Simulation summary

compound	space group	system	theory	result
Mn2Fe5	P-1, triclinic	(1 1 -1) surface plane	r2SCAN	surface formation energy 2.23 J m-2
Cu2NbSbO6	C2/m	(112) surface	r2SCAN	surface formation energy 0.75 J m-2
CuAuCrO5	R-3, rhombohedral	-	r2SCAN+U	density 4.84 g/cc; ΔE vs. competing phases 75 meV per atom
Ir2PdGe	Cm	-	r2SCAN	calculated energy gap 0.00 eV
Fe5PdSb4	Cm	(001) surface	r2SCAN	surface formation energy 0.50 J m-2
Mg3Mn2Ge2Te7	P3m1, trigonal	(11-20) surface plane	r2SCAN	ionization potential (IP) 5.11 eV
Sr2C3	Immm, orthorhombic	-	the learned potential PET-MAD, at its own relaxed structure and not DFT's	MLIP-relaxed volume 19.57 Å^3/atom; formation energy from a machine learning potential at its own optimized geometries -0.160 eV atom⁻¹; energy relative to competing phases from a machine-learning potential at its own optimized geometries 25 meV per atom
2H-WS2	P6_3/mmc, hexagonal	-	r2SCAN+rVV10	energy liberated on incorporation of O2 4.39 eV per molecule; first-step O2 uptake by mass 19.4 %
NaV3O6	P6_3/m, hexagonal	-	r2SCAN	volume 10.5 Å^3/atom
Cu2ZnGeS4	P-42m, tetragonal	-	AFQMC on cohesion (with the RPA's size correction)	cohesive energy from auxiliary-field quantum Monte Carlo 3.67 eV atom⁻¹; fraction of the cohesive energy due to electron correlation 48 %
MgInZrN3	C2/m, monoclinic	-	r2SCAN	formation energy -1.00 eV atom⁻¹
CdGaAsPo	P3m1, trigonal	-	r2SCAN	compression modulus 46 GPa